First-principles data

With a mean-field microkinetic model on r2SCAN+rVV10//rev-vdW-DF2 (worse than guessing on published processes), we obtain for thermal ALD of CuAl2 on Al-terminated θ-CuAl2(001) from Cu(hfac)(vtms), then Al(N(CH3)2)3, then H2 (doses: 10 Pa for 2 s then 100 Pa for 10 s then 100 Pa for 10 s, with 5 s purges, hfac: hexafluoroacetylacetonate, vtms: vinyltrimethylsilane, SiC5H12) (remark: this model missed its lab check; the model has no sink for the precursor's carbon, so any that stays limits growth; saturation is unsure, as dense layers rebuild the surface; no growth of CuAl2, with solid C favoured; that may be false, as this functional puts deposition too far uphill; not yet steady) a net Al GPC at 400 °C of 0.0084 atoms/nm² and a net Cu GPC at 400 °C of 0.021 atoms/nm². With r2SCAN-D4//ωB97X-D3(BJ), we obtain for the gas-phase ligand-exchange reaction CuCl + Si2H6 → CuH + SiH3SiH2Cl (remark: not checked against measurements; the saddle lies below the separated products) an enthalpy of the singlet transition state relative to the separated reactants at 298 K of -44.6 kJ/mol. Calculations on the reaction O-H* + AlMe3 → O-AlMe2* + CH4 (AlMe3 = trimethylaluminium) on Cu2O(100) with bridging OH at an areal density of 5.6/nm², standing in for copper's native oxide (1.43 nm² supercell, gas pressure 10 Pa) with transition-state theory on optB88-vdW//r2SCAN+rVV10 (remark: r2SCAN+rVV10 missed its lab check on sticking probabilities) yield a lg(r_net / s⁻¹) per site, competing pathways excluded, T = 150 °C of 4.5, a lg(r_net / s⁻¹) per site, competing pathways excluded, T = 250 °C of 4.4, a lg(r_net / s⁻¹) per site, competing pathways excluded, T = 350 °C of 4.4 and a lg(r_net / s⁻¹) per site, competing pathways excluded, T = 450 °C of 4.3. With LDA, we obtain for bilayer α-In2Se3 (tetrahedral sides facing away from each other) sliding from AbBcA BaCcB to AbBcA CbAaC stacking (anion sites in capitals, lowest plane first, at a biaxial strain of +4%) (remark: not checked against measurements; rough, as the gap is nearly or fully closed; the LDA lacks long-range dispersion) an interlayer binding energy Eb of 13.13 meV/Å². Calculations on TaCoB2 in Pnma, #62 (after r2SCAN structural relaxation, unit cell with b < a < c) with LAK + Boltzmann transport with a constant mean free path (remark: the same calculation in r2SCAN missed its lab check; a component's sign depends on the scattering that is assumed) yield an initial slope dρ_H/dB of the ordinary Hall resistivity for B ∥ a at 295 K (negative if electron-like) of 12.8 ×10⁻¹⁰ m³/C, an ordinary RH (B ∥ b, B → 0, 295 K) of 5.77 ×10⁻¹⁰ m³/C, a 295 K low-field ordinary Hall coefficient (B along c, electrons negative, holes positive) of 0.888 ×10⁻¹⁰ m³/C and a directionally averaged low-field Hall coefficient R0 at T = 295 K of 6.48 ×10⁻¹⁰ m³/C. With r2SCAN+rVV10, we obtain for the reaction [C2H3O2]* + Hf(MeCp)2Me(OMe) → Me* + [C2H3O2]Hf(MeCp)2(OMe)* (Hf(MeCp)2Me(OMe) = methoxo(methyl)bis(methylcyclopentadienyl)hafnium) at a full inhibitor layer of acetic acid (bound by AcOH → C2H3O2* + ½ H2; 6.7 per nm²) on bare Cu(111) (1.48 nm² cell) (remark: not checked against measurements; a higher saddle may lie on the way; an unconfirmed saddle) a saddle-point energy relative to the isolated reactants of 1.97 eV and an energy barrier with respect to the adsorbed state of 2.57 eV. Calculations on an O atom (bonded to 1 In, 2 Ga and 1 Zn; 2.73 Å from the defect) at an O vacancy holding two H (charge 0; as two H on metals; the missing O was bonded to 2 In, 1 Ga and 1 Zn; nearest metals In at 2.1 Å, Zn at 2.2 Å, Ga at 2.3 Å, In at 2.6 Å and Zn at 3.0 Å) in amorphous InGaZnO4 with HSE06 on r2SCAN geometries (remark: such values missed their lab check; a learned potential made the glass) yield a ¹⁷O C_Q of -3.06 MHz. Calculations on NiAl in Pm-3m (under a constant hydrostatic pressure of 8 GPa, in shear on (110) along [001], other stresses relaxed, stress and strain counted from the hydrostatic state) with r²SCAN (remark: past the first instability in r2SCAN) yield a lowest phonon frequency on a small supercell's q-grid at shear strain γ = 21% (zone-center acoustic modes omitted, negative for an unstable mode) of -1.56 THz. With harmonic transition-state theory on RPBE//rev-vdW-DF2, we obtain for Ti(CH3)2Cl2* + H* → Ti(CH3)Cl2* + CH4* over the Al-terminated γ-TiAl (110) surface a log10(kf/s⁻¹) at 200 °C, per site at unit coverages of -2.1, a log10(kf/s⁻¹) at 300 °C, per site at unit coverages of 0.6 and a log10(kf/s⁻¹) at 400 °C, per site at unit coverages of 2.5. With PBE0-D3(BJ), we obtain for the gas-phase reaction POCl3 + HF → POFCl2 + HCl an enthalpy of reaction at 298 K of -42.3 kJ/mol and an entropy of reaction at 298 K and 1 bar of 10 J/(mol K). Calculations on polar orthorhombic ZrO2 (space group 29) with cation-site Sm at 6.25% and compensating O vacancies on 1.56% of the O sublattice (cell relaxed to zero stress, single Zr30Sm2O63 SQS, lowest-energy polarization inversion path found with no imposed uniformity, 32 f.u.) with r²SCAN (remark: not checked against measurements) yield a polarization switching barrier of 27.7 meV per formula unit. With r2SCAN ΔSCF on r2SCAN+rVV10 geometries, we obtain for a C atom (in C9H17N2Zr; bonded to H, 2 C and Zr; one of 5 alike) of reacted ZrCp(NMe2)3 (split into C9H17N2Zr (on O) and C2H6N (on Si)) on amorphous SiO2 after drying, with 1.4 free OH/nm² and exposed, strained Si centers (adsorbed at a surface density of 0.69 × 10¹⁴ per cm²) (remark: not checked against measurements; one small patch, and a learned potential made the glass; the surface is metastable, as it has a lower form; other products may be lower) a core-level C 1s binding-energy shift (relative to C bonded to H, 2 C and Zr in gaseous ZrCp(NMe2)3) of 0.01 eV, an initial-state part of the C 1s shift (relative to C bonded to H, 2 C and Zr in gaseous ZrCp(NMe2)3) of 0.62 eV and a final-state (screening) part of the C 1s shift (relative to C bonded to H, 2 C and Zr in gaseous ZrCp(NMe2)3) of -0.61 eV. With r2SCAN-D4//PBE0-D3(BJ), we obtain for the gas-phase reaction [Ti(NHMe)4]2 → 2 Ti(NHMe)4 (remark: not checked against measurements) a heat of dissociation at 298 K of 101.2 kJ/mol. Calculations on SiF4 adsorbed on bare anatase TiO2(101) (coverage 0.86 per nm², reacted: split into SiF3 (on O and Ti) and F (on Ti), 1 Si-F bond opened) with HSE06-D3//r2SCAN+rVV10 (remark: not checked against measurements; other products may be lower) yield a reactive adsorption energy E_ads vs. gas-phase adsorbate (more negative = stronger binding) of -1.25 eV. Calculations on the decomposition of surface-bound Mo(CO)2 to surface-bound Mo(CO) and CO on silicon-terminated tetragonal MoSi2(112) with r2SCAN+rVV10//rev-vdW-DF2 (remark: this method puts whole depositions too far uphill) yield a reaction energy with each species adsorbed separately of 1.31 eV. With rev-vdW-DF2//r2SCAN+rVV10, we obtain for the reaction Mg(C5H5)2(g) + H* → MgC5H5* + C5H6(g) (exchange with a surface group; the molecule's C atom bonds to the surface group's H atom, and the rest of the molecule stays on the surface) at a surface P atom on H-covered GaP(001)-2×2 (one H on each dimer, 1.18 nm² cell) (remark: not checked against measurements) an adsorption energy of the reactant before it reacts (negative values mean binding) of -0.64 eV, a ΔE_rxn from the separated reactants to the separated products of 0.05 eV, a reaction energy ΔE, separated reactants → adsorbed products (before desorption) of -0.30 eV and an energy required to desorb the gaseous product of 0.36 eV.